Computed values

Calculations on interstitial As in Ge4Se3S [P-1] (an ordered alloy) with DD-RSH-CAM (remark: a lower state may be missing; this method missed its lab check) yield a (+/-) CTL above the VBM of 0.28 eV and a (+/-) CTL below the CBM of 1.13 eV. Calculations on an In atom (neighbours O at 2.11, 2.11, 2.13, 2.21, 2.24 and 2.39 Å; nearest metal Ga at 2.87 Å; 4.83 Å from the defect) at an O vacancy (charge +1; the missing O was bonded to 2 In and 2 Ga; nearest metals In at 2.0 Å, In at 2.4 Å, Ga at 2.4 Å, Ga at 2.7 Å and Zn at 3.1 Å) in amorphous In-Ga-Zn oxide (In:Ga:Zn = 2:3:1) with LAK on r2SCAN geometries (remark: not checked against measurements; a learned potential made the glass; it may ionize in a larger cell; the isotropic part lacks core polarization; this form is never the stable one in HSE06) yield a ¹¹⁵In isotropic hyperfine coupling constant of 88.0 MHz, a principal ¹¹⁵In hyperfine coupling constant of least magnitude of 87.0 MHz, a ¹¹⁵In hyperfine coupling tensor principal component (intermediate in magnitude) of 87.0 MHz and a ¹¹⁵In hyperfine coupling tensor principal component (largest in magnitude) of 90.0 MHz. With r2SCAN+rVV10, we obtain for a free-standing (010) film of 6 cation layers cut from monoclinic (P21/c) Hf0.5Zr0.5O2 (Hf and Zr in alternate planes, with 2 × (O replaced by NH) on each face per 27 Å² cell) (remark: not checked against measurements) an eff. coordination no., cation layer 1 from the surface, avg. of both faces of 5.55, an eff. coordination no., cation layer 2 from the surface, avg. of both faces of 6.65 and an eff. coordination no., cation layer 3 from the surface, avg. of both faces of 6.7. With DD-r2SCAN, we obtain for Se(Si)-O(i) in Si-I (total magnetic moment 1 μB for q = +1 and 0 μB for q = 0) (remark: from an extrapolated curve; such barriers missed their lab check, and real ones can be far lower) a classical electron-capture energy barrier from the crossing of the configuration-coordinate curves, initial charge +1 of 0.77 eV. Calculations on an isolated pair of neutral S and Cs atoms (lowest electronic state found, head-on collision, by centre-of-mass energy) with scalar-relativistic CCSD(T) (remark: not checked against measurements) yield a minimum approach distance at an energy of 1 eV of 2.065 Å, a minimum approach distance at an energy of 3 eV of 1.942 Å, a minimum approach distance at an energy of 10 eV of 1.711 Å, a minimum approach distance at an energy of 30 eV of 1.448 Å, a minimum approach distance at an energy of 100 eV of 1.145 Å and a minimum approach distance at an energy of 300 eV of 0.849 Å. Calculations on the gas-phase reaction BH2(NEtMe) → BH2 + NEtMe with r2SCAN-D4//PBE0-D3(BJ) (remark: not checked against measurements) yield a BDE_298 of 519.1 kJ/mol. With PBEsol, we obtain for cubic titanium nitride TiN [Fm-3m] (isotropic in-plane tensile strain, (111) orientation, out-of-plane lattice spacing optimized) (remark: past the first instability in r2SCAN) a true stress averaged over the two in-plane directions at ε_biax = 19% of 53.7 GPa and a true stress averaged over the two in-plane directions at ε_biax = 20% of 37.8 GPa. Calculations on the reaction O-H* + SiHCl3 → O-SiHCl2* + HCl on amorphous Si2N2O surface model with NH2, OH and NH groups at respective areal densities of 1.7, 3.4 and 3.4 nm⁻² (simulation cell cross-section 1.18 nm²) with rev-vdW-DF2//r2SCAN+rVV10 (remark: not checked against measurements; its edge-sharing tetrahedra may be unusually reactive; one patch of a glass that a learned potential made; the adsorbed by-product has given its proton to another atom; the slab has a lower form) yield an energy change of reaction from isolated reactants to adsorbed products of -1.21 eV and a byproduct desorption energy, E_des of 0.72 eV.